Computed values

formula  symmetry  case  method  remark  quadrupole coupling eQVzz/h of ²⁵Mg [MHz]  field-gradient asymmetry η  net spin on the atom (in its Voronoi cell) [electrons]  net s spin on the atom (in its PAW sphere) [electrons]  net p spin on the atom (in its PAW sphere) [electrons]  net d spin on the atom (in its PAW sphere) [electrons]
magnesium oxide  Fm3̄m  vacancy-Sc pair (V_Mg–Sc_Mg), charge 0, spin 1/2, about Cs symmetry, nucleus: Mg with 6 O at 2.01 to 2.22 Å, 2.22 Å from the atom with the most spin  HSE06  HSE06, which gave the structure, may spread the hole too far  5.94  0.03  0.008  -0.002  0.001  0.003